DFT results

Compound  System  Method  Remark  Result
amorphous HfO2 with 6.7 F per nm²  reaction Ru(EtCp)2 → Ru(EtCp)* + EtCp* (Ru(EtCp)2 = bis(ethylcyclopentadienyl)ruthenium) at a full inhibitor layer of aniline (bound by aniline → aniline*; 3.3 per nm²), 1.19 nm² cell  HSE06-D3(BJ)//r2SCAN+rVV10  not checked against measurements; from a constrained structure, not a true saddle; one patch of a glass that a learned potential made; the slab has a lower form  apparent activation energy relative to the separated reactants 4.06 eV; barrier height measured from the adsorbed state 4.95 eV
clean TiN(100) surface  reaction [C7H6O]* + Ru(tmm)(CO)3 → [C7H6O]Ru(tmm)(CO)2* + CO (Ru(tmm)(CO)3 = tricarbonyl(trimethylenemethane)ruthenium) at a full inhibitor layer of benzaldehyde (bound by benzaldehyde → benzaldehyde*; 2.2 per nm²), less one molecule per cell,, 1.78 nm² periodic slab model  optB88-vdW//r2SCAN+rVV10  not checked against measurements; from a constrained structure, not a true saddle  apparent activation energy relative to the separated reactants 0.40 eV; barrier height measured from the adsorbed state 1.45 eV
clean (110) surface of tungsten  reaction C11H26NSi* + H2O → C11H27NOSi + H* at a full inhibitor layer of (dimethylamino)dimethyl(octyl)silane (bound by SiMe2(nOct)(NMe2) → SiC11H26N* + CH3*; 1.3 per nm²), 1.48 nm² periodic slab model  rev-vdW-DF2//r2SCAN+rVV10  r2SCAN+rVV10 missed its lab check on layers' densities and losses; crowded by its periodic images; the reference surface relaxed to a lower form  apparent activation energy relative to the separated reactants 1.14 eV
clean (0001) surface of ruthenium  reaction [C4H11O3Si]* + HfCl4 → Cl* + [C4H11O3Si]HfCl3* at a full inhibitor layer of butyltrihydroxysilane (bound by Si(nBu)(OH)3 → SiC4H11O3* + ½ H2; 5.1 per nm²), less one molecule per cell,, 1.57 nm² periodic slab model  optB88-vdW//r2SCAN+rVV10  not checked against measurements; a higher saddle may lie on the way; the reference layer relaxed to a lower form; the top may be a constrained point on the way into the layer  apparent activation energy relative to the separated reactants 0.14 eV
amorphous SiO2 with 4.1 OH per nm²  reaction O-H* + SiHCl3 → O-SiHCl2* + HCl, 1.45 nm² cell  optB88-vdW//r2SCAN+rVV10  r2SCAN+rVV10 missed its lab check on barriers; a lower path may exist; one patch of a glass that a learned potential made; the reference surface relaxed to a lower form; the slab has a lower form  apparent activation energy relative to the separated reactants 0.17 eV
clean (111) surface of copper  reaction HfCl4 → HfCl3* + Cl* at a full inhibitor layer of p-toluidine (bound by toluidine → C7H8N* + ½ H2; 4.0 per nm²), 1.48 nm² periodic slab model  r2SCAN+rVV10  not checked against measurements; the inhibitors move aside, over an unknown barrier; the top may be a constrained point on the way into the layer  apparent activation energy relative to the separated reactants 0.69 eV; shift of the transition-state energy by the inhibitor, inhibited less uninhibited surface, each at its best site 1.80 eV